Computed values

In4NPAs2 in P-4m2 by DFT (PBEsol) → compression modulus 70 GPa
KIrTe2 in P-3m1 by hybrid DFT (HSE06) → compression modulus 51 GPa
hexagonal Mo4GeC2As in P-6m2 by MACE-MPA-0 (machine-learned potential) → compression modulus 235 GPa
monoclinic TaW5 in C2/m by EAM (force field) → compression modulus 286 GPa
monoclinic Ti5Pt in C2/m by PET-OMat-S (machine-learned potential) → compression modulus 123 GPa
rhombohedral Co2Cu3 in R-3m by DFT (r2SCAN) → compression modulus 182 GPa
CdAt2 in I-42d by hybrid DFT (HSE06) → compression modulus 5 GPa
tetragonal Ti2FePtCo2Al2 in P-4m2 by SevenNet-l3i5 (machine-learned potential) → compression modulus 183 GPa
trigonal Ca2MgS3 in P-3m1 by DFT (PBEsol) → compression modulus 67 GPa
trigonal MgZn3SSe3 in P3m1 by PET-OMat-S (machine-learned potential) → compression modulus 55 GPa
TiFe5Co3 in Imm2 by EAM (force field) → compression modulus 174 GPa
tetragonal LaLuSb2 in P4/mmm by PET-OMat-S (machine-learned potential) → compression modulus 55 GPa
tetragonal PtRu8 in I4/mmm by DFT (PBEsol) → compression modulus 336 GPa
Zr10MnW in P-1 by DFT (PBEsol) → compression modulus 105 GPa
rhombohedral TaWTi3C5 in R3m by PET-MAD-S 1.6 (machine-learned potential) → compression modulus 244 GPa
Pt2Ag3 in I4/mmm by DFT (PBEsol) → compression modulus 175 GPa
rhombohedral Sr4HgPb2 in R-3m by DFT (r2SCAN) → compression modulus 28 GPa
cubic SrSnS3 in Pm-3m by vdW-DF2 → compression modulus 44 GPa
rhombohedral CdTe in R-3m by r2SCAN+D3(BJ) → compression modulus 23 GPa [measured: CdTe (F-43m): bulk modulus = 42.1 GPa]
monoclinic WTiSn2S8 in C2/m by PET-OMAD-S (machine-learned potential) → compression modulus 35 GPa
MgCdHg2Te4 in Pmm2 by DFT (r2SCAN) → compression modulus 39 GPa
PdNi2CuIn6 in Pm by SevenNet-0 (machine-learned potential) → compression modulus 88 GPa
orthorhombic Hf3Co2Ni2Si5 in Pmm2 by SevenNet-l3i5 (machine-learned potential) → compression modulus 154 GPa
MgZn3W4S16 in C2 by PET-MAD-S 1.6 (machine-learned potential) → compression modulus 26 GPa
monoclinic P2Te3 in C2/m by vdW-DF2 → compression modulus 26 GPa
trigonal In4NAs3 in P3m1 by PET-OMat-S (machine-learned potential) → compression modulus 55 GPa
La4Al3Ga in C2/m by DFT (PBEsol) → compression modulus 57 GPa
hexagonal LaNiSn in P-62m by MACE-MPA-0 (machine-learned potential) → compression modulus 72 GPa
cubic Y4Po3Te in Pm-3m by DFT (r2SCAN) → compression modulus 59 GPa
tetragonal Cs2CuBiCl6 in I4/mmm, lattice fixed to that of Cs2CuAuCl6 by DFT (PBEsol) → compression modulus 39 GPa
rhombohedral Ca2SnBiO6 in R3 by MACE-MPA-0 (machine-learned potential) → compression modulus 116 GPa
Sc2YAlO6 in R-3 by SevenNet-0 (machine-learned potential) → compression modulus 144 GPa